First-principles data

formula & functional & calculated smallest direct gap [eV] \\
\hline
Nowotny–Juza LiZnP & HSE06@PBE & 2.623 \\